Computed values

BiVSe2 (C2) was studied in r2SCAN meta-GGA (remark: metallic, and in good metals electrons carry most of the heat), where its bulk over shear modulus equals 3.26, its longitudinal sound speed equals 3.56 km/s, its transverse sound speed equals 1.66 km/s, its mean sound speed equals 1.87 km/s, its Debye temperature equals 191 K and its minimum lattice thermal conductivity equals 0.45 W/(m K).
Within r2SCAN meta-GGA, MnNiPtAl (I-4m2) (remark: metallic, and in good metals electrons carry most of the heat) is found to have a bulk over shear modulus of 2.59, a longitudinal sound speed of 5.05 km/s, a transverse sound speed of 2.55 km/s, a mean sound speed of 2.86 km/s, a Debye temperature of 358 K and a minimum lattice thermal conductivity of 1.0 W/(m K).
Within r2SCAN meta-GGA, Sc4GeSiC2 (P-6m2) (remark: metallic, and in good metals electrons carry most of the heat) is found to have a bulk over shear modulus of 1.40, a longitudinal sound speed of 7.50 km/s, a transverse sound speed of 4.54 km/s, a mean sound speed of 5.02 km/s, a Debye temperature of 587 K and a minimum lattice thermal conductivity of 1.4 W/(m K).
Within r2SCAN meta-GGA, Li3SbS4 (I-42m) is found to have a bulk over shear modulus of 2.21, a longitudinal sound speed of 4.42 km/s, a transverse sound speed of 2.35 km/s, a mean sound speed of 2.63 km/s, a Debye temperature of 280 K and a minimum lattice thermal conductivity of 0.65 W/(m K).
Within r²SCAN+U, Sr2MnPdO6 (R-3) is found to have a bulk over shear modulus of 2.46, a longitudinal sound speed of 6.43 km/s, a transverse sound speed of 3.30 km/s, a mean sound speed of 3.69 km/s, a Debye temperature of 485 K and a minimum lattice thermal conductivity of 1.4 W/(m K).
Within r2SCAN meta-GGA, RbBe2(BO3)F2 (R-3c) is found to have a bulk over shear modulus of 1.42, a longitudinal sound speed of 6.06 km/s, a transverse sound speed of 3.65 km/s, a mean sound speed of 4.04 km/s, a Debye temperature of 518 K and a minimum lattice thermal conductivity of 1.4 W/(m K).
Within r2SCAN meta-GGA, TiTaZn2 (P4/mmm) (remark: metallic, and in good metals electrons carry most of the heat) is found to have a bulk over shear modulus of 1.82, a longitudinal sound speed of 5.06 km/s, a transverse sound speed of 2.85 km/s, a mean sound speed of 3.17 km/s, a Debye temperature of 378 K and a minimum lattice thermal conductivity of 0.96 W/(m K).
Within r²SCAN+rVV10, MnAs2Te4 (C2/m) is found to have a bulk over shear modulus of 2.05, a longitudinal sound speed of 2.84 km/s, a transverse sound speed of 1.54 km/s, a mean sound speed of 1.72 km/s, a Debye temperature of 168 K and a minimum lattice thermal conductivity of 0.35 W/(m K).
Y3AuAl2 (P4/mmm) was studied in r2SCAN meta-GGA (remark: metallic, and in good metals electrons carry most of the heat), where its bulk over shear modulus equals 2.36, its longitudinal sound speed equals 4.29 km/s, its transverse sound speed equals 2.24 km/s, its mean sound speed equals 2.50 km/s, its Debye temperature equals 260 K and its minimum lattice thermal conductivity equals 0.59 W/(m K).
Within r2SCAN meta-GGA, TiFeRhPt (I-4m2) (remark: metallic, and in good metals electrons carry most of the heat) is found to have a bulk over shear modulus of 2.50, a longitudinal sound speed of 5.26 km/s, a transverse sound speed of 2.69 km/s, a mean sound speed of 3.01 km/s, a Debye temperature of 370 K and a minimum lattice thermal conductivity of 1.0 W/(m K).
YAl7N8 (Cm) was studied in r2SCAN meta-GGA, where its bulk over shear modulus equals 2.02, its longitudinal sound speed equals 9.33 km/s, its transverse sound speed equals 5.10 km/s, its mean sound speed equals 5.68 km/s, its Debye temperature equals 754 K and its minimum lattice thermal conductivity equals 2.2 W/(m K).
Within r²SCAN+rVV10, C12H10BiI3N2 (P-1) is found to have a bulk over shear modulus of 2.04, a longitudinal sound speed of 2.98 km/s, a transverse sound speed of 1.62 km/s, a mean sound speed of 1.81 km/s, a Debye temperature of 219 K and a minimum lattice thermal conductivity of 0.57 W/(m K).